Calculated properties

Compound, Space group, System, Functional, Remark, Result
SrRu2O6, P-31m, "C_O, C doping level: 5.56%", mBEEF, -, cell spin magnetic moment 4 μ_B; highest spin magnetic moment among all atomic sites 1.917 μ_B
K2Cd2STeSe, Cm, -, r²SCAN, -, computed bandgap energy 1.8 eV
Ta2PdS6, C2/m, "Br_S (site 2 of 3), sublattice concentration 1/18", HSE06+D3(BJ), -, substitutional energy 0.5 eV
RuSi4P4, P1, "Pb_P (site 2 of 4), sublattice concentration 1/16", DFT-LDA, doubtful, cell spin magnetic moment 0.357 μ_B; highest spin magnetic moment among all atomic sites 0.049 μ_B
LaIrSb, P-62m, "(10-10) surface, film 12.9 angstroms in thickness", HSE, -, computed bandgap energy 0.0 eV
Zr3Rh2PdAl3, P31m, "Pt_Rh, sublattice concentration 1/6", HSE, -, electronic DOS in a window of about ±0.4 eV centered on the Fermi energy 0.333 states/eV per atom
Co3Ni, Pm-3m, "(111) surface, 4.0 Å film", DFT-LDA, -, electronic DOS in a window of about ±0.2 eV centered on the Fermi energy 1.189 states/eV per atom; spin polarization ratio near the Fermi energy -73.07 %; highest spin magnetic moment among all atomic sites 1.640 μ_B
KHS, Cmcm, "(100) surface, 4.6 Å film", WC, doubtful: it includes the strain energy of another functional's geometry, surface energy σ 0.1 J/m²
Ru4CoAl5, P4/mmm, "(110) surface, 8.3 Å film", r²SCAN, -, average nearest-neighbor distance 2.528 Å; separation of the film's two opposite outermost atomic planes 6.311 Å; minimum interatomic distance 2.395 Å
LaMn2Al2C, P4/mmm, "neutral Al-on-Mn antisite, 24-atom cell, from the pure elements", r²SCAN, doubtful: the cell may not be fully relaxed, formation enthalpy 0.8 eV
wurtzite-stannite Cu2CdGeS4, Pmn21, "Ga substituting for Ge, 1 in 4", GGA-PBEsol, -, substitutional energy -0.6 eV
ZnBi2F12, -, "O_F (site 2 of 6) in a sheet, O doping level: 2.78%", r²SCAN, -, ionization potential 10.3 eV
CsLiTlBi, R3m, "neutral V_Li, 32-atom simulation cell, with respect to the elemental phases", HSE, doubtful: it includes the strain energy of another functional's geometry, formation enthalpy 1.2 eV
In3Al6BC2, C2/m, -, GGA-PBEsol, -, volume 17 Å^3/atom
TlFeF6, R-3, "neutral Li_i, 32-atom simulation cell, with respect to the elemental phases", HSE, doubtful: it includes the strain energy of another functional's geometry, formation enthalpy -2.9 eV
Zr3Nb2N5, C2/m, -, BEEF-vdW, doubtful: it includes the strain energy of another functional's geometry, ΔHf -1.4 eV atom⁻¹
Cs2LiRhCl6, P-3m1, "neutral Li-on-Cl antisite, 30-atom cell, from the pure elements", r²SCAN, -, formation enthalpy 1.6 eV
Rh4Sn3As, Pm, "Pd_Rh (next to 1 As, 2 Rh and 5 Sn), sublattice concentration 1/16", PET-OMat-S (machine-learned potential), -, substitutional energy -0.1 eV
Mn23C6, Fm-3m, "Si_C, sublattice concentration 1/6", GGA-PBEsol, doubtful, a 10.36 Å; mean dopant-site bond length (CN = 8) 2.223 Å; volumetric strain based on volume per atom 3.607 %
Hf2Ti2VSe10, -, "As_Se (next to 1 Hf and 2 Ti) in a sheet, As doping level: 10%", GGA-PBEsol, -, a 3.507 Å; unit-cell parameter b 30.18 Å; z_max − z_min of the atomic positions 3.469 Å; mean dopant-site bond length (CN = 3) 2.628 Å; change in the in-plane area per atom -1.774 %
Fe3Pt, Pm-3n, "neutral V_Pt, 32 atoms/cell", TASK, -, electronic DOS in a window of about ±0.4 eV centered on the Fermi energy 0.586 states/eV per atom; spin polarization ratio near the Fermi energy -56.95 %; cell spin magnetic moment 76.06 μ_B; highest spin magnetic moment among all atomic sites 3.138 μ_B
NiTe5, P2/m, -, r2SCAN+rVV10, -, electronic DOS in a window of about ±0.4 eV centered on the Fermi energy 0.436 states/eV per atom
Ga6AlAs7, R3, "neutral V_As (site 3 of 3), 42-atom simulation cell, with respect to the elemental phases", GAM, doubtful: it includes the strain energy of another functional's geometry, formation enthalpy 2.7 eV
MnCr2GeSe6, R3, "neutral V_Cr (site 1 of 2), 30-atom simulation cell, with respect to the elemental phases", r2SCAN+rVV10, doubtful: it includes the strain energy of another functional's geometry, formation enthalpy 2.8 eV
Mg3Nb6O11, P-3m1, "Rh_Mg (4-fold site), sublattice concentration 1/6", r²SCAN, -, computed widest gap in the density of states around EF 0.369 eV; computed energy gap between occupied and unoccupied states 0.369 eV
Ba2ScSbO6, Fm-3m, "Sn substituting for Sb, 1 in 4", r2SCAN+rVV10, doubtful: it includes the strain energy of another functional's geometry, substitutional energy 1.7 eV
Pd5Ni7, C2/m, "(100) surface, 11.7 Å film", GGA-PBEsol, -, electronic DOS in a window of about ±0.2 eV centered on the Fermi energy 1.709 states/eV per atom; spin polarization ratio near the Fermi energy -78.42 %; highest spin magnetic moment among all atomic sites 0.847 μ_B
W2RuCuAl4, Pmm2, "neutral Cu-on-W antisite (12-fold site), 32-atom cell", HSE, -, electronic DOS in a window of about ±0.4 eV centered on the Fermi energy 0.362 states/eV per atom
SnPb2TeO4Br2, Amm2, -, r²SCAN, doubtful: the cell and its end members may not have kept one structure, formation energy referenced to the Amm2 phases of Pb3TeO4Br2 and Sn3TeO4Br2 -27.84 meV/atom
Hf4ZnGa, P4/mcc, "Si_Ga, sublattice concentration 1/4", vdW-DF3-opt1, doubtful: it includes the strain energy of another functional's geometry, substitutional energy -0.9 eV
AlGa5Te6, Cm, -, r2SCAN+D3(BJ), -, volume 31 Å^3/atom
MgOsO4, Cmmm, "(010) surface, 9.7 Å film", rev-vdW-DF2, doubtful: it includes the strain energy of another functional's geometry, surface energy σ 0.9 J/m²